Simulation summary

r2SCAN gives the (100) surface of Co8N [Fm-3m] a surface energy γ of 2.1 J/m2. r2SCAN gives B2 HfCo(110) surface [Pm-3m, no. 221] an E_vac − EF of 4.1 eV.